Computed values

Q: What does PBE+D3(BJ) give for a Ti-on-Sb substitution (3-fold site) in I2 S1 Sb2 Se1 (P2_1/m, #11) (substituted fraction x = 1/8)?
A: The substitution energy is -1.24 eV.

Task: estimate the r²SCAN result for a Si-on-Ga substitution in Al3 As3 Ga3 P2 Sb1 (P31m, #157) (substituted fraction x = 1/9) (remark: doubtful).
Answer: substitution energy 1.63 eV

Task: estimate the PET-OMat-S (machine-learned potential) result for a Co-on-Pd substitution in Ni1 Pd1 Si2 (Pmn2_1, #31) (substituted fraction x = 1/8).
Answer: substitution energy -0.23 eV

Q: What does rev-vdW-DF2 give for a P-on-Ge substitution in As2 Ge2 Te5 (P-3m1, #164) (substituted fraction x = 1/8)?
A: The substitution energy is 1.08 eV.

Task: estimate the LDA result for a Ge-on-N substitution in a sheet of boron nitride (BN) (substituted fraction x = 1/16) (remark: doubtful: it includes the strain energy of another functional's geometry).
Answer: substitution energy 8.68 eV

Task: estimate the SevenNet-l3i5 (machine-learned potential) result for a Cd-on-Ga substitution in ordered In0.5Ga0.5AlO3 (R3, #146) (substituted fraction x = 1/4).
Answer: substitution energy 3.21 eV

Task: estimate the rev-vdW-DF2 result for a Sn-on-Ge substitution (next to 3 S) in ordered GeS0.5Se0.5 (Pmn2_1, #31) (substituted fraction x = 1/16).
Answer: substitution energy -0.42 eV

Q: What does PET-OMAD-S (machine-learned potential) give for a Hf-on-Zr substitution in a sheet of N1 Te2 Ti1 Zr1 (substituted fraction x = 1/7)?
A: The substitution energy is 0.15 eV.

Q: What does PBE give for Bi substituting for Sn in HfSn3S8 (R-3m) (1 in 6)?
A: The substitution energy is 0.95 eV.

Task: estimate the PBE result for a P-on-Ge substitution (site 1 of 2) in ordered Si2.5Ge1.5C (C2, #5) (substituted fraction x = 1/9).
Answer: substitution energy 0.56 eV

Q: What does r²SCAN+D3(BJ)-ATM give for Li substituting for Ga in Ga2Al3 (C2/m) (1 in 12) (remark: doubtful: it includes the strain energy of another functional's geometry)?
A: The substitution energy is -0.75 eV.

Q: What does PBE give for a La-on-Y substitution (site 3 of 3) in O6 Sc1 Y3 (R3, #146) (substituted fraction x = 1/9)?
A: The substitution energy is 0.35 eV.

Q: What does PET-OMAD-S (machine-learned potential) give for Cd substituting for Sn in La3Sn (Pm-3m) (1 in 8)?
A: The substitution energy is 1.28 eV.

Task: estimate the PBE+D3(BJ) result for a Ga-on-Sn substitution in C6 Si5 Sn1 (P3m1, #156) (substituted fraction x = 1/4) (remark: doubtful: it includes the strain energy of another functional's geometry).
Answer: substitution energy -1.03 eV

Task: estimate the PBE result for a P-on-O substitution (site 1 of 3) in lead titanate (PbTiO3) (Pmm2, #25) (doped at 1 in 18, biaxially strained by +0.75% in the (100) plane) (remark: doubtful: it includes the strain energy of another functional's geometry).
Answer: substitution energy 5.89 eV

Q: What does r²SCAN+rVV10 give for an Al-on-Sb substitution (next to 2 S, 1 Se and 3 Te) in S1 Sb2 Se1 Te1 (P2/m, #10) (substituted fraction x = 1/16) (remark: doubtful: it includes the strain energy of another functional's geometry)?
A: The substitution energy is -1.46 eV.

Task: estimate the PET-OMat-S (machine-learned potential) result for an Al-on-Ga substitution in Ga1 In1 Se3 (R32, #155) (substituted fraction x = 1/6).
Answer: substitution energy -0.95 eV

Task: estimate the PBE result for a Cl-on-O substitution in Na1 O2 Tl1 (R-3m, #166) (substituted fraction x = 1/14).
Answer: substitution energy 0.90 eV

Task: estimate the r²SCAN+D3(BJ) result for a Cl-on-Se substitution in potassium selenide (K2Se) (I4/mmm, #139) (doped at 1 in 8, biaxially strained by +1.5% in the (001) plane) (remark: doubtful: it includes the strain energy of another functional's geometry).
Answer: substitution energy 0.27 eV

Task: estimate the PW91 result for Sn substituting for Ga in Ga2Al3Sb5 (C2) (1 in 6) (remark: doubtful: it includes the strain energy of another functional's geometry).
Answer: substitution energy 0.80 eV

Task: estimate the SevenNet-0 (machine-learned potential) result for a Cd-on-Ga substitution (site 2 of 3) in ordered Ga1.5Al0.5O3 (R3, #146) (substituted fraction x = 1/12).
Answer: substitution energy 3.60 eV

Q: What does PBEsol give for Si substituting for Ge (site 1 of 3) in PdPtGe (P1) (1 in 9)?
A: The substitution energy is -0.68 eV.

Task: estimate the PBEsol result for a Pb-on-In substitution in a sheet of ordered In0.5Ga0.5Se (substituted fraction x = 1/9).
Answer: substitution energy 1.41 eV

Q: What does PET-OMAD-S+D3(BJ) (machine-learned potential) give for a Se-on-As substitution in wurtzite aluminum arsenide (P6_3mc, #186) (substituted fraction x = 1/18)?
A: The substitution energy is -0.58 eV.

Task: estimate the PBE result for a Hg-on-Ga substitution in Ga2 Mo1 O6 (P4_2/mnm, #136) (substituted fraction x = 1/8).
Answer: substitution energy 5.53 eV

Task: estimate the r²SCAN result for As substituting for P in LaFe4P12 (Im-3) (1 in 24) (remark: doubtful: it includes the strain energy of another functional's geometry).
Answer: substitution energy 0.50 eV

Task: estimate the PBE result for Sn substituting for Al in Zr2AlN (P63/mmc) (1 in 8).
Answer: substitution energy -0.30 eV

Task: estimate the revTPSS result for a Ti-on-Hf substitution in Hf1 Rh3 (Pm-3m, #221) (substituted fraction x = 1/8) (remark: doubtful: it includes the strain energy of another functional's geometry).
Answer: substitution energy 0.57 eV

Q: What does SevenNet-l3i5 (machine-learned potential) give for Sn substituting for Bi in ScBi2AlO6 (R-3) (1 in 8)?
A: The substitution energy is 0.36 eV.

Q: What does SevenNet-l3i5 (machine-learned potential) give for In substituting for Cd (next to 1 S and 3 Se) in HgCd2S2Se (P3m1) (1 in 8)?
A: The substitution energy is -0.01 eV.

Task: estimate the PET-OMat-S (machine-learned potential) result for an Ag-on-Pt substitution (site 3 of 4) in ordered PtGe0.25Si0.75 (Pm, #6) (substituted fraction x = 1/16).
Answer: substitution energy 1.89 eV

Q: What does PBEsol give for a Pb-on-Ga substitution (site 1 of 3) in B1 Ga1 N2 (P3m1, #156) (substituted fraction x = 1/12)?
A: The substitution energy is 6.26 eV.